Simulation summary

Mg2Pb5S7 [C2/m] / r2SCANh / computed widest gap in the density of states around E_F 0.764 eV / computed highest occupied to lowest unoccupied eigenvalue gap 0.764 eV
Ba2AuP [R-3m], neutral vacancy on the phosphorus sublattice, 28-atom cell / r²SCAN (remark: doubtful: the moment doesn't fit the electron count, so bands are partly filled on this k-mesh) / computed widest gap in the density of states around E_F 0.389 eV / computed highest occupied to lowest unoccupied eigenvalue gap 0.000 eV